Simulation summary

interface of In0.4375Al0.3125Ga0.25As with GaAsSb (93.75% Sb), strained to InP (001) by HSE06 + spin-orbit coupling → conduction band offset (second layer relative to the first layer) 0.557 eV, valence band offset (first layer relative to the second layer) -0.962 eV, theoretical band gap E_g of the first layer 1.09 eV, theoretical band gap E_g of the second layer 0.688 eV
GaSb/In0.1875Al0.8125As on In0.625Al0.375As(001) by HSE06 + spin-orbit coupling → conduction band offset (second layer relative to the first layer) -0.155 eV, valence band offset (first layer relative to the second layer) 1.15 eV, theoretical band gap E_g of the first layer 0.688 eV, theoretical band gap E_g of the second layer 1.68 eV
Al3RuNi2Y3 (P-62m, No. 189), (11-20) surface plane, NSP calculation by r2SCAN → surface energy per unit area 1.43 J/m^2
Pd(001) on a rock salt-structured KBr(110) substrate by r2SCAN+rVV10 (remark: this method failed a lab check: a work of adhesion's change between two substrates) → work of interfacial separation per unit area 0.690 J/m^2, interfacial work of adhesion (bounded above by 2γ of the metal) 0.693 J/m^2, wetting angle 132 deg
a-ZrO2/Rh interface by r2SCAN (remark: a learned potential made the glass) → work function Φ of the detached electrode 4.78 eV, unrelaxed interfacial separation energy per unit area 1.79 J/m^2
Fm-3m CaTe(100)/I-42d AgInSe2(101) heterostructure by r2SCAN+rVV10 with HSE06 band edges → valence band offset (film relative to the substrate) 0.183 eV, conduction band offset (film relative to the substrate) 1.32 eV
LiGa2VN4 (Pmn21), partner: Ag(001) by r2SCAN+rVV10 → W_ad on Ag(001) (r²SCAN+rVV10) 1.03 J/m^2, wetting ratio W_ad/2γ with Ag(001) (r²SCAN+rVV10) 0.40, interface energy with Ag(001) (r2SCAN+rVV10) 1.75 J/m^2
F-43m ZnS(100)/Pm-3m LaAlO3(100), fit 3 by r2SCAN+rVV10 → interface separation energy 1.28 J/m^2, shortest film–substrate distance 1.90 Å, dipole potential step across the interface 1.32 eV
FeSb2 (Pnnm, No. 58) by r2SCAN → net magnetic moment μ 0.14 μB per atom
R-3m BaGeF6(11-20)/C2/c SrSiO3(10-1) heterostructure by r2SCAN+rVV10 with HSE06 band edges → valence band offset (film relative to the substrate) -2.65 eV, conduction band offset (film relative to the substrate) -0.553 eV
interface of InAsP (75% P) with InAlAs (31.25% In), strained to InP (001) by HSE06 + spin-orbit coupling → conduction band offset (second layer relative to the first layer) 0.604 eV, valence band offset (first layer relative to the second layer) 0.0112 eV, theoretical band gap E_g of the first layer 1.09 eV, theoretical band gap E_g of the second layer 1.71 eV
ZrSSe on MoSSe by r2SCAN+rVV10 with HSE06 band edges → conduction band offset (top layer relative to the bottom layer) -1.25 eV